First-principles data

* Ca2SbH (space group Cmcm): HSE06 ΔHf -0.98 eV atom⁻¹
* Ba2PtIrN2 (space group No. 12): r2SCAN ΔHf -0.57 eV atom⁻¹
* KHTeO3 (space group No. 1): r2SCAN+rVV10 ΔHf -1.37 eV atom⁻¹
* Zr3TcOs2 (space group No. 164): r2SCAN ΔHf -0.59 eV atom⁻¹
* ZrO(C4O4) (space group P4/m): r2SCAN ΔHf -1.39 eV atom⁻¹
* ScTaO4 (space group No. 109): PBEsol ΔHf -3.24 eV atom⁻¹
* La2Cd17 (space group No. 166): r2SCAN ΔHf -0.23 eV atom⁻¹
* La4O4TeSe (space group No. 123): r2SCAN ΔHf -3.34 eV atom⁻¹
* Lu2Al (space group I4/mcm): r2SCAN+rVV10 ΔHf -0.23 eV atom⁻¹
* SiNCl (space group Pca21): r2SCAN+D4 ΔHf -1.42 eV atom⁻¹
* KPdPb (space group P21/m): r2SCAN ΔHf -0.34 eV atom⁻¹
* RbCaBr3 (space group Pm-3m): r2SCAN+rVV10 ΔHf -2.18 eV atom⁻¹
* ThZrSb2Te2 (space group No. 44): r2SCAN+D4 ΔHf -0.98 eV atom⁻¹
* RbI3 (space group No. 12): rev-vdW-DF2 ΔHf -0.75 eV atom⁻¹ [experiment: RbI3 (orthorhombic, Pnma): formation enthalpy = -345 kJ/mol]
* Pt2AuBi2Te2 (space group R3m): LDA ΔHf -0.24 eV atom⁻¹
* Ge2TeSe (space group No. 8): rev-vdW-DF2 ΔHf -0.17 eV atom⁻¹
* HoCuSnCl6 (space group P3): r2SCAN ΔHf -1.65 eV atom⁻¹
* Ca2Sn3Te5 (space group No. 166): r2SCAN+rVV10 ΔHf -0.92 eV atom⁻¹
* Tc7CuSi13 (space group No. 9): r2SCAN ΔHf -0.43 eV atom⁻¹
* K5BiWO4 (space group No. 4): r2SCAN ΔHf -1.69 eV atom⁻¹
* NbGa2Al (space group No. 139): r2SCAN ΔHf -0.37 eV atom⁻¹
* Os2AgAu2Al3 (space group No. 123): PBEsol ΔHf -0.35 eV atom⁻¹
* CsAg2Sb2 (space group No. 139): r2SCAN ΔHf -0.21 eV atom⁻¹
* CaLaSnH (space group No. 129): r2SCAN ΔHf -0.74 eV atom⁻¹